Calculated properties

At the PBEsol on HSE06 geometries level, a titanium interstitial defect in Ge (germanium) (at the measured lattice, charge +1, spin 3/2, about Td symmetry, nucleus: Ge with 4 Ge at 2.43 to 2.45 Å, 5.0 Å from the atom with the most spin, mean of 4 alike) shows an atomic spin population (Voronoi partitioning) of 0.011 electrons. According to DD-PBE0 on HSE06 geometries, the complex formed by substitutional oxygen on the phosphorus site and substitutional sulfur on the phosphorus site in InP (indium(III) phosphide) (charge +1, spin 1/2, about Cs symmetry, nucleus: In with 1 O at 2.31 Å and 3 P at 2.56 to 2.58 Å, 3.73 Å from the atom with the most spin) (remark: this charge is never the stable one) has an atomic spin population (Voronoi partitioning) of 0.056 electrons. According to HSE06, substitutional ruthenium on the zirconium site in monoclinic zirconium dioxide (charge 0, spin 1, about C1 symmetry, nucleus: Zr with 7 O at 2.05 to 2.26 Å, 3.17 Å from the atom with the most spin) has an atomic spin population (Voronoi partitioning) of 0.002 electrons, a s-orbital spin population in the atom's PAW sphere of 0.003 electrons and a site-projected net spin of p character (PAW sphere) of 0.001 electrons. According to HSE06, the complex formed by a substitutional gallium impurity and a manganese interstitial defect in Si (silicon) (charge +1, spin 5/2, about C3v symmetry, nucleus: Si with 4 Si at 2.34 to 2.36 Å, 4.86 Å from the atom with the most spin, mean of 3 alike) has an atomic spin population (Voronoi partitioning) of 0.022 electrons, a s-orbital spin population in the atom's PAW sphere of 0.002 electrons, a site-projected net spin of p character (PAW sphere) of 0.009 electrons and a N$_{d}$↑ − N$_{d}$↓ in the atom's PAW sphere of 0.001 electrons. At the DD-PBE0 on HSE06 geometries level, interstitial Co in zinc-blende SiGe (F-43m) (an ordered alloy, charge 0, spin 3/2, about Td symmetry, nucleus: Si with 4 Ge at 2.40 Å, 9.9 Å from the atom with the most spin, mean of 12 alike) shows an atomic spin population (Voronoi partitioning) of 0.007 electrons. At the HSE06 level, substitutional chlorine on the oxygen site in cubic yttria (#206) (charge -1, spin 1, about C1 symmetry, nucleus: Y with 6 O at 2.23 to 2.38 Å, 3.47 Å from the atom with the most spin) shows an atomic spin population (Voronoi partitioning) of 0.116 electrons, a s-orbital spin population in the atom's PAW sphere of 0.004 electrons, a site-projected net spin of p character (PAW sphere) of 0.018 electrons, a N$_{d}$↑ − N$_{d}$↓ in the atom's PAW sphere of 0.053 electrons and a f-orbital spin population in the atom's PAW sphere of 0.004 electrons. According to DD-PBE0 on HSE06 geometries, a platinum interstitial defect in GaAs (gallium(III) arsenide) (charge +1, spin 1/2, about C1 symmetry, nucleus: Ga with 3 As at 2.40 to 2.57 Å and 1 Pt at 2.43 Å, 3.0 Å from the atom with the most spin) has an atomic spin population (Voronoi partitioning) of 0.020 electrons. According to HSE06, the complex formed by substitutional aluminum on the lanthanum site and substitutional fluorine on the oxygen site in hexagonal lanthana (#164) (charge 0, spin 1/2, on the O site with 6 La at a mean 2.73 Å, about C1 symmetry, nucleus: La with 7 O at 2.33 to 2.87 Å, 3.7 Å from the atom with the most spin) (remark: the cell is far too small for this state) has an atomic spin population (Voronoi partitioning) of 0.106 electrons, a s-orbital spin population in the atom's PAW sphere of 0.001 electrons, a site-projected net spin of p character (PAW sphere) of 0.004 electrons, a N$_{d}$↑ − N$_{d}$↓ in the atom's PAW sphere of 0.045 electrons and a f-orbital spin population in the atom's PAW sphere of 0.008 electrons. At the HSE06 level, the complex formed by substitutional boron on the carbon site and substitutional boron on the carbon site in 3C-silicon carbide (#216) (3C polytype, charge +1, spin 1/2, about Cs symmetry, nucleus: Si with 3 C at 1.88 to 1.89 Å and 1 B at 1.96 Å, 1.96 Å from the atom with the most spin, mean of 2 alike) (remark: probably depends on the cell's size) shows an atomic spin population (Voronoi partitioning) of 0.016 electrons, a s-orbital spin population in the atom's PAW sphere of -0.001 electrons, a site-projected net spin of p character (PAW sphere) of 0.010 electrons and a N$_{d}$↑ − N$_{d}$↓ in the atom's PAW sphere of 0.007 electrons. At the r²SCAN on HSE06 geometries level, the complex formed by substitutional gallium on the tin site and a vacancy on the oxygen sublattice in tetragonal rutile stannic oxide (charge +2, spin 1/2, about Cs symmetry, nucleus: Sn with 6 O at 2.04 to 2.10 Å, 4.85 Å from the atom with the most spin, mean of 2 alike) shows an atomic spin population (Voronoi partitioning) of 0.000 electrons. According to DD-PBE0 on HSE06 geometries, Mg on Hf's site next to Ti on Hf's site in HfZrO4 (Pc) (polar orthorhombic phase, Hf and Zr in alternate (001) planes, charge -1, spin 1/2, about C1 symmetry, nucleus: Ti with 7 O at 1.78 to 2.57 Å, part of the defect, 3.8 Å from the atom with the most spin) (remark: this charge is never the stable one) has an atomic spin population (Voronoi partitioning) of 0.000 electrons. According to r²SCAN on HSE06 geometries, the complex formed by substitutional magnesium on the hafnium site and substitutional tantalum on the hafnium site in m-hafnia (charge -2, spin 1/2, about C1 symmetry, nucleus: Ta with 7 O at 1.98 to 2.25 Å, part of the defect and with the most spin) has an atomic spin population (Voronoi partitioning) of 0.629 electrons.